First-principles data

## TiZrBSe in P-6m2
PBEsol results
incompressibility: 146 GPa

## SnGe5Se5Te in P3m1
OFR2 results
electron effective mass m*: 0.27 m₀